First-principles data

DFT (PBE) predicts that As4Ca4GaLi (space group Cm) has a mean distance from Ca to its nearest neighbour of 2.903 Å.